Compound  Space group  Method  G [GPa]  E [GPa]
TiCo2Ni  #123  r2SCAN  99  254
VSeS  #74  PBEsol  39  99